First-principles data

When a surface Pt atom (bonded to 9 Pt, and to Si of the adsorbate; 0.1 Å above the adsorbate-free surface's top heavy atom) beside reacted Si2H6 (split into 2 × SiH (on Pt) and 4 × H (on Pt)) on adsorbate-free Pt (111) facet (coverage 0.94 per nm²) is calculated with r2SCAN ΔSCF on r2SCAN+rVV10 geometries (remark: its lab check passed, but had no case like this; other products may be lower), the BE(Pt 4f7/2) relative to the Fermi edge with single-line experimental calibration is 71.50 eV, the Pt 4f7/2 chemical shift referenced to the substrate's own Pt 4f7/2 line is 0.43 eV, the initial-state contribution to the substrate-referenced platinum 4f7/2 binding-energy shift is 0.03 eV and the final-state component of the Pt 4f7/2 CLS (referenced to the substrate line) is 0.40 eV.